Calculated properties

Formula  Symmetry  Theory  Remark  avg. NN distance at the Ni site (6 neighbors) [Å]
NiCl2  C2/m  rVV10  not the ground state  2.420